{"formula": "adsorbed Ru(c-C(CHCH₃)CHCHCHCHCH)(CH₂CHCHCH₂) on Ru(101̄1)", "xc": "optB88-vdW//rev-vdW-DF2", "remark": "the same calculation in rev-vdW-DF2 missed its lab check; a bond is so stretched that an adsorbate may be little more than its pieces", "formation energy (against Ru(s), CH4(g) and H2(g)) [eV]": 8.20}
{"formula": "SiHN(CH₃)₂ adsorbed on the Si-terminated (101̄1) surface of hexagonal MoSi₂", "xc": "RPBE//rev-vdW-DF2", "remark": "the same calculation in rev-vdW-DF2 missed its lab check", "formation energy (against CH4(g), NH3(g), SiH4(g) and H2(g)) [eV]": 1.54}
{"formula": "O interstitial in low-density amorphous InGaZnO₄ (5.53 g/cm³)", "case": "site relaxing to a peroxide at q = 0, d(O–Zn) = 1.96 Å and d(O–In) = 2.13 Å on the first O, d(O–In) = 2.18, 2.24, 2.33 Å on the second, EF = E_CBM, μ_O = ½E(O₂)", "xc": "HSE06", "remark": "a learned potential made the glass; not checked against measurements, and a related check on crystals missed; one site in one model; includes a lasting rearrangement of the glass", "formation energy (charge -2) [eV]": -0.89}
{"formula": "V_O-2H complex in a-InGaZnO with In:Ga:Zn = 2:3:1", "case": "site-averaged, EF at the CBM, relative to ½O₂ and ½H₂", "xc": "HSE06", "remark": "a learned potential made the glass; not checked against measurements", "formation energy (charge +2) [eV]": 2.98, "formation energy (charge 0) [eV]": 3.98}
{"formula": "atomic H on the mixed Co/Si-terminated CoSi₂(110) surface", "xc": "r²SCAN+rVV10//rev-vdW-DF2", "remark": "the same calculation in rev-vdW-DF2 missed its lab check", "formation energy (against H2(g)) [eV]": -0.41}
{"formula": "W vacancy in amorphous Ni₅₅W₄₅", "case": "site average", "xc": "RPBE on r²SCAN geometries", "remark": "not checked against measurements; a learned potential made the glass; only 1 site gave a value; sites were chosen for an easy hop of the host's atom", "formation energy (against bulk W) [eV]": 1.64}
{"formula": "SiHOH adsorbed on Si-terminated tetragonal WSi2(112)", "xc": "rev-vdW-DF2", "remark": "this method missed its lab check", "formation energy (against H2O(g), SiH4(g) and H2(g)) [eV]": -1.41}
{"formula": "single Mo vacancy at the bcc-Mo(310) surface", "case": "bigger slab supercell, 156 atomic sites, without reconstruction", "xc": "PBEsol", "remark": "not checked against measurements", "formation energy (against the bulk) [eV]": 0.28}